PuB2C [R-3m], neutral Pu vacancy (15-fold site), 24-atom cell, from the pure elements by PBEsol → defect formation enthalpy ΔH_f 5.11 eV
ordered Sc0.5Ga0.125Al0.375N [#8], neutral Ga self-interstitial, 32-atom supercell, elemental reference states by r2SCAN+SOC → defect formation enthalpy ΔH_f 5.91 eV
Zn7S5Se2 [#44], neutral missing Se atom, 28-atom supercell, elemental reference states by SCAN+rVV10 (remark: doubtful: it includes the strain energy of another functional's geometry) → defect formation enthalpy ΔH_f 4.19 eV
Ti3Ga2N [P4132], neutral N vacancy, 24-atom cell, from the pure elements by HSE06 (remark: doubtful: it includes the strain energy of another functional's geometry) → defect formation enthalpy ΔH_f 4.29 eV
PtNiCuAl3 [#156], neutral missing Pt atom, 36-atom supercell, elemental reference states by HSE06 (remark: doubtful: it includes the strain energy of another functional's geometry) → defect formation enthalpy ΔH_f 2.60 eV
Zn2BiSbO6 [R-3], neutral Zn-on-Sb antisite, 40-atom cell, from the pure elements by r2SCAN+D3(BJ)-ATM → defect formation enthalpy ΔH_f 4.00 eV
Ba2Mg3Al [#166], neutral missing Mg atom, 24-atom supercell, elemental reference states by LDA (remark: doubtful: it includes the strain energy of another functional's geometry) → defect formation enthalpy ΔH_f 1.23 eV
LaPd2O4 [#88], neutral missing La atom, 28-atom supercell, elemental reference states by PBEsol → defect formation enthalpy ΔH_f 11.23 eV